DFT results

When an isolated sheet of cadmium iodide is calculated with HSE06, the computed bandgap energy is 3.51 eV.